CoSc7I12 [R-3, No. 148] was studied in r2SCAN meta-GGA, where its density equals 4.66 g/cm³, its energy above competing phases equals -20 meV/atom and its cohesive energy equals 3.66 eV/atom.

LiMgVO4 [I212121] was studied in r2SCAN meta-GGA, where its density equals 2.91 g/cm³, its energy above competing phases equals 50 meV/atom and its cohesive energy equals 5.45 eV/atom.

BiSbSe2S [P3m1, No. 156] was studied in r²SCAN+rVV10, where its density equals 6.27 g/cm³, its energy above competing phases equals 50 meV/atom and its cohesive energy equals 3.09 eV/atom.

Within r2SCAN meta-GGA, cubic Zn(CN)2 [P-43m, No. 215] is found to have a density of 1.91 g/cm³, an energy above competing phases of 284 meV/atom and a cohesive energy of 5.09 eV/atom. Experiment gives it a density of 1.852 g/cm³ (C3, cubic).

Within r²SCAN+rVV10, KAu(IO3)4 [P1, No. 1] is found to have a density of 5.52 g/cm³, an energy above competing phases of -7 meV/atom and a cohesive energy of 3.00 eV/atom.

RbIr2P2 [I4/mmm, No. 139] was studied in r2SCAN meta-GGA, where its density equals 8.31 g/cm³, its energy above competing phases equals -112 meV/atom, its cohesive energy equals 5.10 eV/atom and its states at Fermi level equals 0.22 per eV per atom.

ZrSe2 [Fd-3m] (no spin) was studied in r2SCAN meta-GGA, where its density equals 5.17 g/cm³ and its cohesive energy equals 5.15 eV/atom. Experimentally, ZrSe2 (P-3m1) has a density of 5.47 g/cm³ and a cohesive energy of 5.09 eV per atom (heats of formation).

TaNbN2Cl2 [Pmm2] was studied in r2SCAN meta-GGA, where its density equals 5.59 g/cm³, its energy above competing phases equals 58 meV/atom, its cohesive energy equals 5.79 eV/atom and its states at Fermi level equals 0.23 per eV per atom.

Within r2SCAN meta-GGA, Ti2MoH2 [I4/mmm, No. 139] is found to have a density of 6.09 g/cm³, an energy above competing phases of 65 meV/atom, a cohesive energy of 4.24 eV/atom and a states at Fermi level of 0.63 per eV per atom.

Within r²SCAN+rVV10, PbI2 [P-62m, No. 189] is found to have a density of 7.10 g/cm³, an energy above competing phases of 84 meV/atom and a cohesive energy of 2.65 eV/atom. In the lab, PbI2 (P-3m1) shows a cohesive energy of 2.019 eV per atom. In the lab, PbI2 (hexagonal, P-3m1) shows a density of 6160 kg/m³ (298 K).

Within r2SCAN meta-GGA, SrZnInP2 [R-3m, No. 166] is found to have a density of 4.67 g/cm³ and an energy above competing phases of 2 meV/atom.

K3S2 [Immm, No. 71] was studied in r²SCAN+rVV10, where its density equals 1.81 g/cm³, its energy above competing phases equals 65 meV/atom and its cohesive energy equals 2.93 eV/atom.

Within r2SCAN meta-GGA, AlGe2Si5 [P-4m2, No. 115] (spin-unpolarized) is found to have a density of 3.05 g/cm³, a cohesive energy of 4.29 eV/atom and a states at Fermi level of 0.113 per eV per atom.

chalcopyrite ZnGeAs2 [I-42d, No. 122] was studied in r²SCAN+rVV10, where its density equals 5.37 g/cm³, its energy above competing phases equals -65 meV/atom and its cohesive energy equals 3.18 eV/atom. Measurements on it find a density of 5.32 g/cm³ (chalcopyrite).

LaRuSi [P4/nmm, No. 129] was studied in r2SCAN meta-GGA, where its density equals 6.86 g/cm³, its energy above competing phases equals -37 meV/atom and its states at Fermi level equals 0.72 per eV per atom.

Ba2AcN2I [Pc, No. 7] (spin-unpolarized) was studied in r²SCAN+rVV10, where its density equals 6.64 g/cm³ and its cohesive energy equals 4.53 eV/atom.

Within r²SCAN+rVV10, K2TeI6 [P2_1/c, No. 14] is found to have a density of 4.34 g/cm³, an energy above competing phases of -33 meV/atom and a cohesive energy of 2.31 eV/atom.

SrPb2Se3 [P-3m1, No. 164] was studied in r²SCAN+rVV10, where its density equals 6.91 g/cm³, its energy above competing phases equals 19 meV/atom and its cohesive energy equals 3.94 eV/atom.

Within r2SCAN meta-GGA, CaIrO3 [Cmcm] is found to have a density of 8.24 g/cm³, a cohesive energy of 5.45 eV/atom and a states at Fermi level of 0.238 per eV per atom.

Ti5TaGeSb [Pmm2, No. 25] was studied in r2SCAN meta-GGA, where its density equals 7.44 g/cm³, its cohesive energy equals 5.10 eV/atom and its states at Fermi level equals 0.855 per eV per atom.

Within r2SCAN meta-GGA, Cu2Al3TaS8 [R-3m, No. 166] is found to have a density of 4.31 g/cm³, an energy above competing phases of 26 meV/atom and a cohesive energy of 4.61 eV/atom.

LiTi2N3 [Cmcm, No. 63] was studied in r2SCAN meta-GGA, where its density equals 3.60 g/cm³, its energy above competing phases equals 43 meV/atom and its cohesive energy equals 5.79 eV/atom.

Within r2SCAN meta-GGA, BaBi2S4 [Pnma, No. 62] is found to have a density of 5.90 g/cm³, an energy above competing phases of -56 meV/atom and a cohesive energy of 3.69 eV/atom.

MoZn2 [Fd-3m, No. 227] was studied in r2SCAN meta-GGA, where its density equals 9.16 g/cm³, its energy above competing phases equals 48 meV/atom, its cohesive energy equals 2.87 eV/atom and its states at Fermi level equals 0.32 per eV per atom.